Ta in Im-3m, in tension along [110], other stresses relaxed / r²SCAN (remark: past the first instability in r2SCAN) / true tensile stress (at 7.5% tensile strain): 11.4 GPa
γ-InSe (R3m) with Cd on 6.25% of the In sites (1.1×10²¹ cm⁻³), bulk layered crystal, periodic array of neutral dopants, site beside 3 Se and 1 In (in its layer's lower half, along z), at the undoped r2SCAN+rVV10 lattice, site symmetry 3m, no spin-orbit coupling / TASK on r2SCAN+rVV10 geometries (remark: not checked against measurements; another form is close in energy, and other methods may prefer it) / shift of the valence band edge on doping (aligned at the host's cores): 0.179 eV / spectral weight kept by the valence band edge: 93 % / share of the valence band edge on Cd: 3.1 % / spin splitting of the valence band edge (minority minus majority): 0.069 eV / shift of the conduction band edge on doping (aligned at the host's cores): 0.087 eV / spectral weight kept by the conduction band edge: 93 %
α-Al<sub>2</sub>O<sub>3</sub>(0001) bearing 15.3 bridging OH per nm² (hydroxylated), reaction O-H* + (O)2Zr(C5H5)(NMe2)* → (O)3Zr(C5H5)* + HNMe2 (later ligand exchange; following O-H* + ZrCp(NMe2)3 → O-Zr(C5H5)(NMe2)2* + HNMe2 and then O-H* + O-Zr(C5H5)(NMe2)2* → (O)2Zr(C5H5)(NMe2)* + HNMe2; the grafted Zr is bonded to three O of the surface), cell area 1.37 nm² / r2SCAN+rVV10 (remark: the proton has already passed before the step; the saddle may be that of another motion; the starting fragment isn't quite the equation's; so low a frequency is only rough) / lower bound on the transition state's imaginary frequency: 70 cm-1
the reaction Si(CH3)(N(C(CH3)(NCH3))(CH3))* → Me-amd* + SiCH3* on Co(0001), Me-amd: N,N'-dimethylacetamidinate / r2SCAN+rVV10//rev-vdW-DF2 (remark: the same calculation in rev-vdW-DF2 missed its lab check) / activation barrier from the adsorbed reactant: 0.28 eV
reaction Ir(hfac)(CO)2* → Ir(CO)2* + hfac* on Ir(211) precovered with 7.7 CO per nm², 1.82 nm² cell, hfac: hexafluoroacetylacetonate / optB88-vdW//rev-vdW-DF2 (remark: the same calculation in rev-vdW-DF2 missed its lab check on clean surfaces' barriers; it may split as it lands; only an estimate, as no saddle converged) / activation barrier from the adsorbed reactant: 0.41 eV
Pca2_1 Hf<sub>0.5</sub>Zr<sub>0.5</sub>O<sub>2</sub>:(Gd,Si) with 6.25% Gd and 3.12% Si on the cation sublattice and 1.56% charge-compensating V_O on the O sublattice, fully relaxed, one Zr<sub>15</sub>Hf<sub>14</sub>Gd<sub>2</sub>SiO<sub>63</sub> special quasirandom structure (SQS), single-domain, x_1 along the long axis and x_3 along P, with P referenced to fluorite / PBEsol (remark: not checked against measurements) / piezoelectric constant e33: -0.65 C/m² / piezoelectric constant e31: -0.69 C/m² / piezoelectric constant e32: -0.96 C/m² / piezoelectric constant e15: 0.06 C/m² / piezoelectric constant e24: 0.82 C/m²
inward transport of nitrogen atoms at the (100)-oriented tungsten surface, 1.2 × 10¹⁴ N atoms/cm², migration from the most favorable site no deeper than 2.15 Å to the most favorable one 2.15–4.3 Å deep / RPBE + harmonic transition-state theory on rescaled rev-vdW-DF2 geometries and vibrations (remark: the same calculation in rev-vdW-DF2 missed its lab check) / log10 of the rate constant in s⁻¹ (200 °C): -1.0 / log10 of the rate constant in s⁻¹ (300 °C): 1.5 / log10 of the rate constant in s⁻¹ (400 °C): 3.2
zinc-blende SiC, substitutional Mg on the C site (MgC), zero net charge, vacancy-interstitial-type complex with magnesium off-center, concentration 1x10^20 cm^-3 / r2SCAN + T-matrix and Boltzmann transport (remark: this method missed its lab check; may not be converged in the phonon mesh) / reduction of the lattice thermal conductivity at 300 K: 63 % / added thermal resistivity at 300 K: 3.4 m K/kW
excess Ge atom in non-crystalline ZrB<sub>2</sub>, atom relaxed after insertion at the largest voids, unweighted mean over sites / RPBE on r2SCAN geometries (remark: not checked against measurements; a learned potential made the glass) / solution energy (against bulk Ge): 0.97 eV
reaction Zr(N(CH3)2)4(g) + 2 SiH4(g) → ZrSi2(s) + 4 CH3NCH2(g) + 6 H2(g) / RPBE//rev-vdW-DF2 (remark: this method missed its lab check, putting depositions too far uphill) / electronic reaction energy: 3.75 eV / reaction free energy with each gas at 1 bar (200 °C): -1.24 eV / reaction free energy with each gas at 1 bar (300 °C): -2.12 eV / reaction free energy with each gas at 1 bar (400 °C): -3.01 eV
dried amorphous SiO2, with strained, exposed Si and 1.4 free OH per nm², reaction O-H* + Si2Cl6 → O-Si(SiCl3)Cl2* + HCl (first ligand exchange; SiCl3 = trichlorosilyl), cell area 1.45 nm² / HSE06-D3(BJ)//r2SCAN+rVV10 with a CCSD(T) cluster correction (remark: r2SCAN+rVV10 missed its lab check on barriers; includes a rearrangement after desorption; may bind too strongly, as part of the slab is held; one patch of a glass that a learned potential made) / overall barrier (largest rise from any state to a later one, desorption included): 1.06 eV
gaseous VCl4, name: vanadium tetrachloride / binary-encounter-Bethe (BEB) theory on G0W0 levels//ωB97X-D3(BJ) (remark: not checked against measurements) / total electron-impact ionization cross section at 70 eV: 16.6 Å² / total electron-impact ionization cross section at 100 eV: 16.0 Å² / total electron-impact ionization cross section at 200 eV: 12.6 Å² / total electron-impact ionization cross section at 500 eV: 7.38 Å² / total electron-impact ionization cross section at 1000 eV: 4.46 Å²